At the HSEsol level, NiPtAs<sub>2</sub> (space group P-3m1) shows a density of states within about 0.2 eV of the Fermi level of 0.344 states/eV per atom and a mean Fermi velocity of 7.944 10⁵ m/s.